DFT results

CsCl-type RuAl(110) / about 10 Å of melt-quenched Ti3SiN4 / CsCl-type RuAl(110) junction, lowest-energy structure of 3 small-cell samples, stack written from bottom to top, close-packed directions parallel
functional: r2SCAN meta-GGA
remark: a learned potential made the glass
average Bader charge of Ti atoms in the interlayer: 1.81 e
average Bader charge of N atoms in the interlayer: -1.83 e
average Bader charge of Si atoms in the interlayer: 2.36 e

Ru(hcp)(0001) / a-Ti3SiN4, about 10 Å, melt-quenched / Ru(hcp)(0001), lowest-energy structure of 3 small-cell samples, stack written from bottom to top, close-packed directions parallel
functional: r2SCAN meta-GGA
remark: a learned potential made the glass
average Bader charge of Ti atoms in the interlayer: 1.83 e
average Bader charge of N atoms in the interlayer: -1.79 e
average Bader charge of Si atoms in the interlayer: 2.22 e